Ga1 In3 N6 Sc2 (Cm), ε$_{biax}$ = -3% in the (100) plane, all other strains zero; DFT (PBEsol); strain energy: 32.64 meV per atom; mean in-plane stress (negative in compression): -16.16 GPa
zinc-blende tin carbide (F$\bar{4}$3m); PET-OMat-S (machine-learned potential); volume per atom: 16.4 Å^3/atom
Mg1 Pb1 S2 (Pmmn), uniaxial strain ∥ [100]: +2%, transverse dimensions constant; DFT (PBEsol); computed energy gap: 1.13 eV
Hf1 Nb2 O6 (P4$_{2}$/mnm); DFT (PBEsol); formation enthalpy: -2.93 eV per atom
ilmenite-type manganese metastannate, uniaxial strain ε = -0.75% along [1$\bar{1}$00]; PET-OMat-S (machine-learned potential); strain energy: 0.422 meV per atom; σ (uniaxial, tension positive): -1.378 GPa
Ga4TeSe3 (P3m1), +0.75% uniaxial strain along [11-20]; rVV10; volume per atom: 27.3 Å^3/atom
Cu2GaScO4 (P-3m1), on the lattice of Cu2GaAlO4; PBEsol0; computed energy gap: 3.79 eV
Ge1 Si1 (Pmm2), (001) in-plane biaxial strain of +3%; GFN1-xTB (tight binding); computed direct band gap: 0.203 eV